HSE06 with spin-orbit coupling predicts that BiHg₂Sr₂Na₂K₂SbAs₂ (space group Pm) has a spin splitting at the conduction edge in HSE06 of 243 meV, a linear coefficient of the conduction edge's spin splitting in HSE06 of 4.89 eV Å, a share of Rashba's pattern in the conduction edge's spins in HSE06 of 48 %, a share of the conduction edge's spins on one axis in HSE06 of 100 %, an overall share of the conduction edge's spins on one axis in HSE06 of 100 % and a valley splitting of the valence edge in HSE06 of 0.000 meV.
HSE06 with spin-orbit coupling gives Hf₄Ca₂Sr₃O₁₃ (space group Cmc2₁) a spin splitting at the conduction edge in HSE06 of 36 meV, a Rashba coefficient of the conduction edge in HSE06 of 0.33 eV Å, a share of Rashba's pattern in the conduction edge's spins in HSE06 of 50 %, a share of the conduction edge's spins on one axis in HSE06 of 100 %, an overall share of the conduction edge's spins on one axis in HSE06 of 100 % and a valley splitting of the valence edge in HSE06 of 0.000 meV.
HSE06 with spin-orbit coupling predicts that PdS₂Cl₆ (space group P1̄) has a spin splitting at the conduction edge in HSE06 of 0.000 meV, a band gap with spin-orbit coupling in HSE06 of 2.85 eV, a spin splitting at the valence edge in HSE06 of 0.000 meV, a linear coefficient of the valence edge's spin splitting in HSE06 of 0.00 eV Å, a linear coefficient of the conduction edge's spin splitting in HSE06 of 0.00 eV Å and an excess of the least direct gap over the band gap with spin-orbit coupling in HSE06 of 0.01 eV.
HSE06 with spin-orbit coupling predicts that PdK₂TeSe (space group Imm2) has a spin splitting at the conduction edge in HSE06 of 67 meV, a band gap with spin-orbit coupling in HSE06 of 1.03 eV, a share of the valence edge's spins on one axis in HSE06 of 99 %, a spin splitting at the valence edge in HSE06 of 114 meV, a linear coefficient of the valence edge's spin splitting in HSE06 of 0.64 eV Å and an excess of the least direct gap over the band gap with spin-orbit coupling in HSE06 of 0.98 eV.
HSE06 with spin-orbit coupling predicts that GaHgCuTe₃ (space group Cm) has a spin splitting at the conduction edge in HSE06 of 9 meV, a linear coefficient of the conduction edge's spin splitting in HSE06 of 0.98 eV Å, a share of Rashba's pattern in the conduction edge's spins in HSE06 of 73 %, a share of the conduction edge's spins on one axis in HSE06 of 92 %, an overall share of the conduction edge's spins on one axis in HSE06 of 92 % and a valley splitting of the valence edge in HSE06 of 0.000 meV.
HSE06 with spin-orbit coupling predicts that beta-Ga2O3 (space group C2/m) has a spin splitting at the conduction edge in HSE06 of 0.000 meV, a band gap with spin-orbit coupling in HSE06 of 4.34 eV, a spin splitting at the valence edge in HSE06 of 0.000 meV, a linear coefficient of the valence edge's spin splitting in HSE06 of 0.00 eV Å, a linear coefficient of the conduction edge's spin splitting in HSE06 of 0.00 eV Å and an excess of the least direct gap over the band gap with spin-orbit coupling in HSE06 of 0.02 eV. Experiment gives it a band gap of 4.8 eV.
HSE06 with spin-orbit coupling gives PbNaP (space group P6₃mc) a spin splitting at the conduction edge in HSE06 of 237 meV, a band gap with spin-orbit coupling in HSE06 of 0.54 eV, a spin splitting at the valence edge in HSE06 of 58 meV, an excess of the least direct gap over the band gap with spin-orbit coupling in HSE06 of 0.22 eV and a valley splitting of the valence edge in HSE06 of 0.000 meV.
HSE06 with spin-orbit coupling predicts that B2 cesium fluoride has a spin splitting at the conduction edge in HSE06 of 0.000 meV, a band gap with spin-orbit coupling in HSE06 of 7.93 eV, a spin splitting at the valence edge in HSE06 of 0.000 meV, a split-off energy of the valence edge in HSE06 of 0.229 eV, a linear coefficient of the valence edge's spin splitting in HSE06 of 0.00 eV Å and a linear coefficient of the conduction edge's spin splitting in HSE06 of 0.00 eV Å. In the lab, CsF (Fm-3m) shows a band gap of 9.8 eV (single crystal, direct).
HSE06 with spin-orbit coupling predicts that AlPO4 (space group P21) has a spin splitting at the conduction edge in HSE06 of 0.000 meV, a band gap with spin-orbit coupling in HSE06 of 7.53 eV, a spin splitting at the valence edge in HSE06 of 1 meV, a linear coefficient of the conduction edge's spin splitting in HSE06 of 0.00 eV Å, an excess of the least direct gap over the band gap with spin-orbit coupling in HSE06 of 0.00 eV and a valley splitting of the valence edge in HSE06 of 1 meV. When AlPO4 (phase not stated) is measured, the optical gap is 8.1 eV.
HSE06 with spin-orbit coupling predicts that LaBi2Te4I (space group P63mc) has a spin splitting at the conduction edge in HSE06 of 265 meV, a valley splitting of the valence edge in HSE06 of 0.000 meV and an excess of the least direct gap over the band gap with spin-orbit coupling in HSE06 of 0.00 eV.
HSE06 with spin-orbit coupling predicts that Bi2O2(TeO3) (space group Cmc21) has a spin splitting at the conduction edge in HSE06 of 528 meV, a valley splitting of the valence edge in HSE06 of 0.000 meV and an excess of the least direct gap over the band gap with spin-orbit coupling in HSE06 of 0.08 eV.
HSE06 with spin-orbit coupling gives IrC₃O₃Cl (space group Pma2) a spin splitting at the conduction edge in HSE06 of 185 meV, a linear coefficient of the conduction edge's spin splitting in HSE06 of 1.09 eV Å, a share of Rashba's pattern in the conduction edge's spins in HSE06 of 51 %, a share of the conduction edge's spins on one axis in HSE06 of 100 %, an overall share of the conduction edge's spins on one axis in HSE06 of 100 % and a valley splitting of the valence edge in HSE06 of 0.000 meV.
HSE06 with spin-orbit coupling gives Bi₂Sb₂C₃H₆Te₅Cl₂ (space group P1̄) a spin splitting at the conduction edge in HSE06 of 0.000 meV, a band gap with spin-orbit coupling in HSE06 of 0.21 eV, a spin splitting at the valence edge in HSE06 of 0.000 meV, a linear coefficient of the valence edge's spin splitting in HSE06 of 0.00 eV Å, a linear coefficient of the conduction edge's spin splitting in HSE06 of 0.00 eV Å and an excess of the least direct gap over the band gap with spin-orbit coupling in HSE06 of 0.00 eV.